Simulation summary

r²SCAN predicts that an O atom (bonded to 2 In and 1 Zn; to 2 In and 2 Zn without the defect; 2.43 Å from the defect) at an O vacancy holding two H (charge 0; as two H on metals; the missing O was bonded to 2 In and 2 Zn; nearest metals Zn at 1.9 Å, In at 2.2 Å, In at 2.5 Å, Zn at 2.7 Å and Zn at 3.6 Å) in amorphous InZnO_x (In/Zn = 1/5) (remark: such values missed their lab check; a learned potential made the glass) has a quadrupole coupling C_Q of ¹⁷O of 4.54 MHz and a field-gradient asymmetry η of 0.10.
r²SCAN gives an O atom (bonded to 2 In and 2 Zn at 1.98 to 2.35 Å) in amorphous mixed oxide of indium, gallium and zinc in the atomic proportions 5:1:6 (pristine structure from quench run 7) (remark: such values missed their lab check; a learned potential made the glass) a quadrupole coupling C_Q of ¹⁷O of 2.23 MHz and a field-gradient asymmetry η of 0.79.
HSE06 on r2SCAN geometries gives an O atom (bonded to 1 In and 2 Ga; 3.92 Å from the defect) at an O vacancy (charge 0; the missing O was bonded to 3 Ga; nearest metals Ga at 1.9 Å, Ga at 2.2 Å, Ga at 2.4 Å, Ga at 2.6 Å and Ga at 3.9 Å) in amorphous InGaO_x (In/Ga = 1/5) (remark: such values missed their lab check; a learned potential made the glass) a quadrupole coupling C_Q of ¹⁷O of 6.27 MHz.
r²SCAN predicts that an O atom (bonded to 2 Ga and 1 Zn; 3.78 Å from the defect) at an O vacancy holding two H (charge 0; as two H on metals; the missing O was bonded to 3 Ga; nearest metals Ga at 1.9 Å, Ga at 2.1 Å, Ga at 2.6 Å, Ga at 3.0 Å and Ga at 3.4 Å) in amorphous GaZnO_x (Ga/Zn = 5/1) (remark: such values missed their lab check; a learned potential made the glass; the sign means little, as η is near 1) has a quadrupole coupling C_Q of ¹⁷O of 4.37 MHz and a field-gradient asymmetry η of 0.99.
HSE06 on r2SCAN geometries gives an O atom (bonded to 4 In at 2.19 to 2.32 Å) in amorphous In-Ga-Zn oxide (In:Ga:Zn = 10:1:1) (defect-free, quenched sample 5) (remark: such values missed their lab check; a learned potential made the glass) a quadrupole coupling C_Q of ¹⁷O of 2.93 MHz.
LAK on r2SCAN geometries gives an O atom (bonded to 2 In and 2 Zn; 3.10 Å from the defect) at interstitial H (charge -1; as a hydroxyl; nearest metals Zn at 2.3 Å, Zn at 2.4 Å, Zn at 2.5 Å, Zn at 2.6 Å and In at 2.8 Å) in amorphous mixed oxide of indium, gallium and zinc in the atomic proportions 2:1:3 (remark: such values missed their lab check; a learned potential made the glass; metals trap two of the electrons, and in HSE06 such forms are almost never as stable as charge +1; includes a lasting rearrangement of the glass) a quadrupole coupling C_Q of ¹⁷O of 1.47 MHz.
HSE06 on r2SCAN geometries gives an O atom (bonded to 2 Ga and 1 Zn; 3.03 Å from the defect) at an O vacancy holding one H (charge -1; as H on metal; the missing O was bonded to 2 Ga and 1 Zn; nearest metals Ga at 1.5 Å, Ga at 1.6 Å, Zn at 2.0 Å, Ga at 3.5 Å and Zn at 3.5 Å) in amorphous In-Ga-Zn oxide (In:Ga:Zn = 1:3:2) (remark: such values missed their lab check; a learned potential made the glass; metals trap two of the electrons, and in HSE06 such forms are almost never as stable as charge +1; the sign means little, as η is near 1) a quadrupole coupling C_Q of ¹⁷O of -3.85 MHz.
HSE06 on r2SCAN geometries predicts that an O atom (bonded to 2 In and 1 Zn; 2.99 Å from the defect) at an O vacancy with one H 4.0 Å away (charge -1; as H on metal; the missing O was bonded to 2 In and 2 Zn; the metals nearest to the vacant site are Ga at 1.6 Å, In at 1.6 Å, Zn at 2.1 Å, Ga at 3.2 Å and Zn at 3.4 Å) in amorphous mixed oxide of indium, gallium and zinc in the atomic proportions 3:1:1 (remark: such values missed their lab check; a learned potential made the glass; it may ionize in a larger cell; metals trap two of the electrons, and in HSE06 such forms are almost never as stable as charge +1; the sign means little, as η is near 1) has a quadrupole coupling C_Q of ¹⁷O of 3.40 MHz.
LAK on r2SCAN geometries predicts that an O atom (bonded to 4 In; 3.69 Å from the defect) at interstitial H (charge -1; as H on metal; nearest metals In at 1.8 Å, In at 2.0 Å, In at 2.9 Å, In at 3.1 Å and In at 3.1 Å) in In2O3 in the amorphous phase (remark: such values missed their lab check; a learned potential made the glass; usually not the lowest form at this charge; includes a lasting rearrangement of the glass) has a quadrupole coupling C_Q of ¹⁷O of 1.46 MHz.
r²SCAN gives an O atom (bonded to 1 In, 2 Ga and 1 Zn; 2.53 Å from the defect) at interstitial H (charge -1; as H on metal; nearest metals Zn at 1.8 Å, Ga at 1.8 Å, Zn at 2.2 Å, Zn at 2.5 Å and Zn at 2.7 Å) in amorphous mixed oxide of indium, gallium and zinc in the atomic proportions 1:1:4 (remark: such values missed their lab check; a learned potential made the glass; usually not the lowest form at this charge) a quadrupole coupling C_Q of ¹⁷O of -2.92 MHz and a field-gradient asymmetry η of 0.38.
HSE06 on r2SCAN geometries predicts that an O atom (bonded to 2 Ga and 2 Zn; 3.91 Å from the defect) at an O vacancy holding one H (charge -1; as H on metal; the missing O was bonded to 1 Ga and 2 Zn; nearest metals Zn at 1.3 Å, Zn at 2.0 Å, Ga at 2.7 Å, Ga at 3.2 Å and Ga at 3.4 Å) in amorphous Ga-Zn oxide (Ga:Zn = 1:2) (remark: such values missed their lab check; a learned potential made the glass; metals trap two of the electrons, and in HSE06 such forms are almost never as stable as charge +1) has a quadrupole coupling C_Q of ¹⁷O of -2.78 MHz.
r²SCAN predicts that an O atom (bonded to 3 In and 1 Ga at 2.04 to 2.18 Å) in amorphous InGaO_x (In/Ga = 3/1) (pristine structure from quench run 7) (remark: such values missed their lab check; a learned potential made the glass) has a quadrupole coupling C_Q of ¹⁷O of 1.13 MHz and a field-gradient asymmetry η of 0.32.
HSE06 on r2SCAN geometries predicts that an O atom (bonded to 1 In, 1 Ga and 1 Zn; 2.90 Å from the defect) at interstitial H (charge +1; as a hydroxyl; nearest metals Ga at 2.5 Å, Zn at 2.6 Å, Zn at 2.8 Å, In at 2.9 Å and In at 2.9 Å) in amorphous mixed oxide of indium, gallium and zinc in the atomic proportions 2:3:1 (remark: such values missed their lab check; a learned potential made the glass) has a quadrupole coupling C_Q of ¹⁷O of 4.24 MHz.
LAK on r2SCAN geometries gives an O atom (bonded to 2 In and 2 Ga; 3.63 Å from the defect) at interstitial H (charge -1; as a hydroxyl; nearest metals Ga at 2.4 Å, Ga at 2.5 Å, Zn at 2.5 Å, In at 2.7 Å and In at 2.7 Å) in amorphous In-Ga-Zn oxide (In:Ga:Zn = 3:2:1) (remark: such values missed their lab check; a learned potential made the glass; it may ionize in a larger cell; metals trap two of the electrons, and in HSE06 such forms are almost never as stable as charge +1) a quadrupole coupling C_Q of ¹⁷O of -2.15 MHz.
LAK on r2SCAN geometries predicts that an O atom (bonded to 4 Zn; 3.11 Å from the defect) at interstitial H (charge -1; as H on metal; nearest metals Zn at 1.7 Å, Zn at 1.7 Å, Ga at 2.9 Å, Zn at 3.1 Å and Ga at 3.4 Å) in amorphous mixed oxide of indium, gallium and zinc in the atomic proportions 1:3:6 (remark: such values missed their lab check; a learned potential made the glass; usually not the lowest form at this charge) has a quadrupole coupling C_Q of ¹⁷O of 2.26 MHz.
r²SCAN gives an O atom (bonded to 3 In and 1 Zn; 3.73 Å from the defect) at interstitial H (charge -1; as H on metal; nearest metals Zn at 1.7 Å, In at 1.9 Å, Zn at 2.6 Å, In at 3.2 Å and In at 3.3 Å) in amorphous mixed oxide of indium, gallium and zinc in the atomic proportions 5:1:3 (remark: such values missed their lab check; a learned potential made the glass; usually not the lowest form at this charge; includes a lasting rearrangement of the glass; the sign means little, as η is near 1) a quadrupole coupling C_Q of ¹⁷O of -2.76 MHz and a field-gradient asymmetry η of 0.91.
r²SCAN predicts that an O atom (bonded to 3 Ga; 3.07 Å from the defect) at an O vacancy (charge +2; the missing O was bonded to 2 Ga and 1 Zn; nearest metals Zn at 2.2 Å, Ga at 2.7 Å, Ga at 3.3 Å, Ga at 3.5 Å and Zn at 3.5 Å) in amorphous GaZnO_x (Ga/Zn = 2/1) (remark: such values missed their lab check; a learned potential made the glass) has a quadrupole coupling C_Q of ¹⁷O of 5.03 MHz and a field-gradient asymmetry η of 0.17.
r²SCAN predicts that an O atom (bonded to 1 In and 3 Zn at 1.94 to 2.16 Å) in amorphous In-Zn oxide (In:Zn = 1:3) (defect-free, quenched sample 6) (remark: such values missed their lab check; a learned potential made the glass) has a quadrupole coupling C_Q of ¹⁷O of -1.54 MHz and a field-gradient asymmetry η of 0.63.
LAK on r2SCAN geometries gives an O atom (bonded to 2 In and 2 Zn; 3.03 Å from the defect) at an O vacancy holding two H (charge 0; as two H on metals; the missing O was bonded to 1 In and 3 Zn; nearest metals Zn at 1.8 Å, In at 1.8 Å, Zn at 2.2 Å, Zn at 2.7 Å and In at 3.2 Å) in amorphous InZnO_x (In/Zn = 1/2) (remark: such values missed their lab check; a learned potential made the glass) a quadrupole coupling C_Q of ¹⁷O of 2.11 MHz.
HSE06 on r2SCAN geometries predicts that an O atom (bonded to 3 In and 1 Ga at 1.97 to 2.41 Å) in amorphous InGaO_x (In/Ga = 2/1) (pristine structure from quench run 8) (remark: such values missed their lab check; a learned potential made the glass) has a quadrupole coupling C_Q of ¹⁷O of -3.17 MHz.
r²SCAN gives an O atom (bonded to 1 In and 2 Ga at 1.86 to 2.17 Å) in amorphous mixed oxide of indium, gallium and zinc in the atomic proportions 1:4:1 (pristine structure from quench run 3) (remark: such values missed their lab check; a learned potential made the glass; the sign means little, as η is near 1) a quadrupole coupling C_Q of ¹⁷O of 2.49 MHz and a field-gradient asymmetry η of 0.97.
HSE06 on r2SCAN geometries gives an O atom (bonded to 3 Ga at 1.87 to 1.93 Å) (the 2nd highest in coupling of 3 such) in Ga2O3 in the amorphous phase (pristine structure from quench run 8) (remark: such values missed their lab check; a learned potential made the glass) a quadrupole coupling C_Q of ¹⁷O of 3.75 MHz.
HSE06 on r2SCAN geometries predicts that an O atom (bonded to 1 In, 1 Ga and 1 Zn at 1.83 to 2.15 Å) (the lower in coupling of 2 such) in a-InGaZnO4 obtained at a quenching rate of 3 K ps⁻¹ (pristine structure from quench run 6) (remark: such values missed their lab check; a learned potential made the glass) has a quadrupole coupling C_Q of ¹⁷O of 4.64 MHz.
r²SCAN gives an O atom (of a hydroxyl; neighbours Zn at 1.99 Å (which has 4 O), Zn at 1.99 Å (4 O), Zn at 2.03 Å (4 O); H at 0.966 Å; 0.97 Å from the defect) at an O vacancy holding two H (charge +2; as one H on metal and a hydroxyl; the missing O was bonded to 2 Ga and 1 Zn; nearest metals Ga at 1.7 Å, Zn at 2.0 Å, Ga at 2.9 Å, Zn at 3.0 Å and Ga at 3.3 Å) in amorphous GaZnO_x (Ga/Zn = 1/5) (remark: such values missed their lab check; a learned potential made the glass) a quadrupole coupling C_Q of ¹⁷O of -6.35 MHz and a field-gradient asymmetry η of 0.07.